A neutral native Ru interstitial (Ru_i) in LaRuRhAs2 [I-4m2, no. 119] (25-atom simulation cell, with respect to the elemental phases) was studied in r2SCAN+D3(BJ), where its ΔE_f equals 1.96 eV.
A neutral Bi-site vacancy (V_Bi) (site 1 of 3) in Bi5S7 [C2/m, no. 12] (36-atom host supercell, Bi-rich regime) was studied in MACE-MPA-0 (machine-learned potential), where its ΔE_f equals 0.01 eV.
Within r2SCAN+SOC, a neutral Ge-site vacancy (V_Ge) (8-fold site) in SrMg4Ge3 [P4/mmm, no. 123] (32-atom simulation cell, with respect to the elemental phases) (remark: doubtful: it includes the strain energy of another functional's geometry) is found to have a ΔE_f of 2.45 eV.
Within LDA, a neutral Ga-site vacancy (V_Ga) (site 2 of 5) in Ga5AlAsSb5 [P3m1, no. 156] (36-atom simulation cell, with respect to the elemental phases) (remark: doubtful: it includes the strain energy of another functional's geometry) is found to have a ΔE_f of 2.27 eV.